## InAu4Sb3 [P-6m2, No. 187]
r²SCAN with spin-orbit coupling results
absolute energy offset of the nearest Weyl/Dirac point from the Fermi energy in r²SCAN: 0.55 eV
Δk of the Weyl points nearest E_F (r²SCAN): 0.063 Å⁻¹